DFT results

Within DFT (r2SCAN), hydrogen interstitial (H_i) in amorphous In-Ga oxide with In:Ga = 1:1 (sample #1 (180 atoms), Fermi level at the CBM, relative to ½H2) (remark: a learned potential made the glass; not checked against measurements; includes a lasting rearrangement of the glass) is found to have an energy of formation at the most favourable site as a hydroxyl group with two neighbouring trapped electrons (charge -1) of 0.51 eV.

Within DD-PBE0, H interstitial in amorphous In-Ga-Zn-O (In:Ga:Zn = 3:1:1) (sample #4 (168 atoms), Fermi level at the CBM, relative to ½H2) (remark: a learned potential made the glass; not checked against measurements; includes a lasting rearrangement of the glass) is found to have an energy of formation at the most favourable site as a hydroxyl group with two neighbouring trapped electrons (charge -1) of 0.39 eV.

Within HISS, oxygen vacancy (V_O) in low-density amorphous InGaZnO4 (ρ = 4.75 g/cm³) (sample #3 (168 atoms), Fermi level at the CBM, relative to ½O2) (remark: a learned potential made the glass; not checked against measurements) is found to have an E_form (q = +2, most stable site) of 3.60 eV and an E_form (q = 0, most stable site) of 2.70 eV.

hydrogen interstitial (H_i) in amorphous In-Zn oxide with In:Zn = 5:1 (sample #1 (174 atoms), Fermi level at the CBM, relative to ½H2) was studied in DFT (r2SCAN) (remark: a learned potential made the glass; not checked against measurements; the trap may ionise in a larger cell; includes a lasting rearrangement of the glass), where its energy of formation at the most favourable site as a hydroxyl group with two neighbouring trapped electrons (charge -1) equals 0.27 eV.

Within hybrid DFT (HSE06), an O vacancy in amorphous In-Ga oxide (In:Ga = 3:1) (180-atom sample no. 4, Fermi level at the conduction band minimum, against ½O2) (remark: a learned potential made the glass; not checked against measurements) is found to have an E_form (q = +2, most stable site) of 1.35 eV and an E_form (q = 0, most stable site) of 2.12 eV.

H interstitial in amorphous In-Ga-Zn-O (In:Ga:Zn = 2:1:2) (sample #4 (161 atoms), Fermi level at the CBM, relative to ½H2) was studied in DFT (r2SCAN) (remark: a learned potential made the glass; not checked against measurements; corrected for the glass's own relaxation), where its E_form (q = +1, most stable site) equals -1.61 eV.

H_i in a-In2O3 (sample #3 (180 atoms), Fermi level at the CBM, relative to ½H2) was studied in hybrid DFT (HSE06) (remark: a learned potential made the glass; not checked against measurements; includes a lasting rearrangement of the glass), where its energy of formation at the most favourable site as a hydroxyl group with two neighbouring trapped electrons (charge -1) equals -0.38 eV.

oxygen vacancy in 10:1:1 amorphous In-Ga-Zn oxide (In:Ga:Zn cation ratio) (sample #5 (177 atoms), Fermi level at the CBM, relative to ½O2) was studied in DD-PBE0 (remark: a learned potential made the glass; not checked against measurements), where its E_form (q = +2, most stable site) equals 1.80 eV and its E_form (q = 0, most stable site) equals 1.92 eV.

Within HSE06 (relaxed in HSE06), oxygen vacancy in 1:4:1 amorphous In-Ga-Zn oxide (In:Ga:Zn cation ratio) (sample #6 (174 atoms), Fermi level at the CBM, relative to ½O2) (remark: a learned potential made the glass; not checked against measurements) is found to have an E_form (q = +2, most stable site) of 3.38 eV and an E_form (q = 0, most stable site) of 2.67 eV.

Within HISS, an O vacancy in amorphous Ga-Zn oxide (Ga:Zn = 2:1) (168-atom sample no. 6, Fermi level at the conduction band minimum, against ½O2) (remark: a learned potential made the glass; not checked against measurements; corrected for the glass's own relaxation) is found to have an E_form (q = 0, most stable site) of 2.94 eV.

Within HSE06 (relaxed in HSE06), oxygen vacancy in 1:1:2 amorphous In-Ga-Zn oxide (In:Ga:Zn cation ratio) (sample #1 (162 atoms), Fermi level at the CBM, relative to ½O2) (remark: a learned potential made the glass; not checked against measurements; corrected for the glass's own relaxation) is found to have an E_form (q = +2, most stable site) of 2.42 eV.

hydrogen interstitial (H_i) in amorphous In-Zn oxide with In:Zn = 1:5 (sample #2 (150 atoms), Fermi level at the CBM, relative to ½H2) was studied in DD-PBE0 (remark: a learned potential made the glass; not checked against measurements), where its E_form (q = +1, most stable site) equals -0.98 eV, its minimum formation energy across sites in the -1 charge state, excluding non-hydride configurations at -1 equals 0.85 eV and its energy of formation at the most favourable site as a hydroxyl group with two neighbouring trapped electrons (charge -1) equals 0.80 eV.

Within HSE06 (relaxed in HSE06), H interstitial in amorphous In-Ga-Zn-O (In:Ga:Zn = 5:1:3) (sample mean, EF at the conduction-band edge, referenced to ½H2) (remark: a learned potential made the glass; not checked against measurements) is found to have an E_form (q = +1, most stable site) of -1.45 eV and a minimum formation energy across sites in the -1 charge state, excluding non-hydride configurations at -1 of 0.83 eV.

Within hybrid DFT (HSE06), oxygen vacancy in 1:1:4 amorphous In-Ga-Zn oxide (In:Ga:Zn cation ratio) (sample #4 (156 atoms), Fermi level at the CBM, relative to ½O2) (remark: a learned potential made the glass; not checked against measurements; corrected for the glass's own relaxation) is found to have an E_form (q = +2, most stable site) of 2.33 eV and an E_form (q = 0, most stable site) of 2.41 eV.

V_O in a-Ga2O3 (sample #5 (180 atoms), Fermi level at the CBM, relative to ½O2) was studied in DFT (r2SCAN) (remark: a learned potential made the glass; not checked against measurements; corrected for the glass's own relaxation), where its E_form (q = +2, most stable site) equals 2.95 eV and its E_form (q = 0, most stable site) equals 2.98 eV.

an O vacancy in amorphous In-Ga-Zn oxide (In:Ga:Zn = 4:2:3) (168-atom sample no. 6, Fermi level at the conduction band minimum, against ½O2) was studied in HISS (remark: a learned potential made the glass; not checked against measurements), where its E_form (q = 0, most stable site) equals 2.73 eV.

Within HISS, oxygen vacancy in 3:2:1 amorphous In-Ga-Zn oxide (In:Ga:Zn cation ratio) (sample #3 (174 atoms), Fermi level at the CBM, relative to ½O2) (remark: a learned potential made the glass; not checked against measurements) is found to have an E_form (q = +2, most stable site) of 3.05 eV and an E_form (q = 0, most stable site) of 2.96 eV.

Within DD-PBE0, oxygen vacancy in amorphous Ga–Zn–O (Ga:Zn = 1:2) (sample #2 (156 atoms), Fermi level at the CBM, relative to ½O2) (remark: a learned potential made the glass; not checked against measurements; corrected for the glass's own relaxation) is found to have an E_form (q = 0, most stable site) of 3.10 eV.

hydrogen interstitial (H_i) in amorphous In-Zn oxide with In:Zn = 2:1 (sample #8 (168 atoms), Fermi level at the CBM, relative to ½H2) was studied in hybrid DFT (HSE06) (remark: a learned potential made the glass; not checked against measurements; corrected for the glass's own relaxation), where its E_form (q = +1, most stable site) equals -1.58 eV.

Within DFT (r2SCAN), oxygen vacancy in 2:1:3 amorphous In-Ga-Zn oxide (In:Ga:Zn cation ratio) (sample #5 (162 atoms), Fermi level at the CBM, relative to ½O2) (remark: a learned potential made the glass; not checked against measurements) is found to have an E_form (q = +2, most stable site) of 1.55 eV and an E_form (q = 0, most stable site) of 2.55 eV.

Within DD-PBE0, interstitial H in amorphous In-Zn oxide (In:Zn = 1:3) (153-atom sample no. 7, Fermi level at the conduction band minimum, against ½H2) (remark: a learned potential made the glass; not checked against measurements) is found to have an E_form (q = +1, most stable site) of -1.15 eV, a minimum formation energy across sites in the -1 charge state, excluding non-hydride configurations at -1 of 0.63 eV and an energy of formation at the most favourable site as a hydroxyl group with two neighbouring trapped electrons (charge -1) of 0.19 eV.

Within DFT (r2SCAN), oxygen vacancy in 1:3:6 amorphous In-Ga-Zn oxide (In:Ga:Zn cation ratio) (sample #1 (154 atoms), Fermi level at the CBM, relative to ½O2) (remark: a learned potential made the glass; not checked against measurements) is found to have an E_form (q = +2, most stable site) of 2.62 eV and an E_form (q = 0, most stable site) of 2.76 eV.

Within HSE06 (relaxed in HSE06), interstitial H in amorphous In-Ga-Zn oxide (In:Ga:Zn = 3:1:2) (168-atom sample no. 5, Fermi level at the conduction band minimum, against ½H2) (remark: a learned potential made the glass; not checked against measurements) is found to have an E_form (q = +1, most stable site) of -1.11 eV, a minimum formation energy across sites in the -1 charge state, excluding non-hydride configurations at -1 of 0.93 eV and an energy of formation at the most favourable site as a hydroxyl group with two neighbouring trapped electrons (charge -1) of 0.45 eV.

oxygen vacancy in 2:3:1 amorphous In-Ga-Zn oxide (In:Ga:Zn cation ratio) (sample #3 (174 atoms), Fermi level at the CBM, relative to ½O2) was studied in DD-PBE0 (remark: a learned potential made the glass; not checked against measurements), where its E_form (q = +2, most stable site) equals 3.08 eV and its E_form (q = 0, most stable site) equals 2.37 eV.

interstitial H in amorphous In-Ga oxide (In:Ga = 1:5) (180-atom sample no. 1, Fermi level at the conduction band minimum, against ½H2) was studied in DD-PBE0 (remark: a learned potential made the glass; not checked against measurements), where its E_form (q = +1, most stable site) equals 0.02 eV and its minimum formation energy across sites in the -1 charge state, excluding non-hydride configurations at -1 equals 0.01 eV.

H interstitial in amorphous In-Ga-Zn-O (In:Ga:Zn = 2:2:1) (sample #3 (168 atoms), Fermi level at the CBM, relative to ½H2) was studied in hybrid DFT (HSE06) (remark: a learned potential made the glass; not checked against measurements; includes a lasting rearrangement of the glass), where its energy of formation at the most favourable site as a hydroxyl group with two neighbouring trapped electrons (charge -1) equals -0.16 eV.

oxygen vacancy in 2:1:1 amorphous In-Ga-Zn oxide (In:Ga:Zn cation ratio) (sample #4 (171 atoms), Fermi level at the CBM, relative to ½O2) was studied in DFT (r2SCAN) (remark: a learned potential made the glass; not checked against measurements; corrected for the glass's own relaxation), where its E_form (q = +2, most stable site) equals 1.58 eV.

Within hybrid DFT (HSE06), interstitial H in amorphous Ga-Zn oxide (Ga:Zn = 1:1) (162-atom sample no. 6, Fermi level at the conduction band minimum, against ½H2) (remark: a learned potential made the glass; not checked against measurements) is found to have an E_form (q = +1, most stable site) of -0.42 eV and a minimum formation energy across sites in the -1 charge state, excluding non-hydride configurations at -1 of 0.43 eV.

Within DD-PBE0, H interstitial in amorphous In-Ga-Zn-O (In:Ga:Zn = 1:2:1) (sample #2 (171 atoms), Fermi level at the CBM, relative to ½H2) (remark: a learned potential made the glass; not checked against measurements) is found to have an E_form (q = +1, most stable site) of -0.53 eV and a minimum formation energy across sites in the -1 charge state, excluding non-hydride configurations at -1 of 0.13 eV.

hydrogen interstitial (H_i) in amorphous Ga-Zn oxide with Ga:Zn = 5:1 (sample #3 (174 atoms), Fermi level at the CBM, relative to ½H2) was studied in DD-PBE0 (remark: a learned potential made the glass; not checked against measurements; includes a lasting rearrangement of the glass), where its energy of formation at the most favourable site as a hydroxyl group with two neighbouring trapped electrons (charge -1) equals -0.33 eV.

oxygen vacancy in 4:1:1 amorphous In-Ga-Zn oxide (In:Ga:Zn cation ratio) (sample #7 (174 atoms), Fermi level at the CBM, relative to ½O2) was studied in DFT (r2SCAN) (remark: a learned potential made the glass; not checked against measurements), where its E_form (q = +2, most stable site) equals 1.51 eV.

hydrogen interstitial (H_i) in amorphous In-Ga oxide with In:Ga = 1:2 (sample #5 (180 atoms), Fermi level at the CBM, relative to ½H2) was studied in hybrid DFT (HSE06) (remark: a learned potential made the glass; not checked against measurements; includes a lasting rearrangement of the glass), where its energy of formation at the most favourable site as a hydroxyl group with two neighbouring trapped electrons (charge -1) equals 0.11 eV.